Calculated properties

a 4-atom W cluster on α-cristobalite SiO2(101) with 4.9 Si-CH3 per nm², lowest form found, unreacted with the surface by DFT (PBEsol) (remark: the same calculation in r2SCAN+rVV10 missed its lab check) => energy per metal atom referenced to the bulk phase of the metal 4.54 eV, energy released per atom on forming the adsorbed cluster from free gas-phase atoms (positive if exothermic) 4.60 eV, binding energy relative to separate adsorbed clusters of 2 and 2 atoms (positive if bound) 6.32 eV